Within PBE, CsTiF4 (space group P4/mmm) is found to have a ρ of 3.88 g/cc, an energy relative to competing phases of 6 meV atom⁻¹, an E_coh per atom of 4.97 eV atom⁻¹ and an electronic density of states at the Fermi level N(EF) of 0.76 per eV per atom.